DFT results

Calculations on an H atom (neighbours Zn at 1.79 Å (which has 4 O), Zn at 1.97 Å (4 O), In at 2.30 Å (5 O); nearest O at 2.30 and 2.36 Å) at interstitial H (charge 0; as H on metal; nearest metals Zn at 1.8 Å, Zn at 2.0 Å, In at 2.3 Å, Ga at 2.7 Å and Ga at 3.1 Å) in amorphous InGaZnO4 generated with a cooling rate of 270 K/ps with r2SCAN meta-GGA (remark: a learned potential made the glass; this form is never the stable one in HSE06) yield a s-channel spin population in the atom's projector augmented-wave sphere of 0.190 electrons.